Simulation summary

1. ZnInGaO4 in R3m, #160, substitutional scandium on the indium site (Sc(In)), ordered model, charge q = 0: PBEsol scandium–oxygen distance for the 5 closest oxygen neighbors 2.14 Å, longitudinal force constant Φ_L(Sc–O) for the 5 O atoms nearest to Sc 2.5 eV/Å², d(Sc–O) for the 6th nearest O atom 2.15 Å, spring constant along the line from scandium to the 6th closest oxygen atom 2.4 eV/Å²
2. monoclinic HfO2 in P21/c, #14, substitutional scandium on the hafnium site (Sc(Hf)), q = -1: PBEsol d(Sc–O) for the 5th nearest O atom 2.21 Å, spring constant along the line from scandium to the 5th closest oxygen atom 1.0 eV/Å², d(Sc–O) for the 6th nearest O atom 2.25 Å, spring constant along the line from scandium to the 6th closest oxygen atom -0.4 eV/Å², d(Sc–O) for the 7th nearest O atom 2.28 Å, spring constant along the line from scandium to the 7th closest oxygen atom -0.2 eV/Å²
3. alpha-Al2O3 in R-3c, #167, substitutional scandium on the aluminum site (Sc(Al)), neutral charge state: r²SCAN scandium–oxygen distance for the 3 closest oxygen neighbors 1.98 Å, longitudinal force constant Φ_L(Sc–O) for the 3 O atoms nearest to Sc 11.4 eV/Å², 4th to 6th shortest Sc–O interatomic distance 2.13 Å, bond-stretching force constant k between Sc and its 4th through 6th closest O atoms 4.0 eV/Å²